Calculated properties

Q: What does r²SCAN give for Ca2MnAlSe5 [Cmc21, #36]?
A: The elastic tensor component C$_{44}$ is 17.7 GPa, the elastic tensor component C$_{55}$ is 28.2 GPa and the elastic tensor component C$_{66}$ is 24.3 GPa.

Q: What does r²SCAN give for the Sr-Pd-Al compound SrPdAl$_{11}$ [C2/m]?
A: The elastic tensor component C$_{44}$ is 47.7 GPa, the elastic tensor component C$_{55}$ is 36.8 GPa, the elastic tensor component C$_{66}$ is 47.0 GPa, the elastic tensor component C$_{15}$ is -1.8 GPa, the elastic tensor component C$_{25}$ is -9.3 GPa and the elastic tensor component C$_{35}$ is 2.1 GPa.